Within GGA-PBEsol, DyCo2Ge2 [I4/mmm] is found to have a rise of the highest Raman-active line for 1% of linear compression of 15.1 cm⁻¹.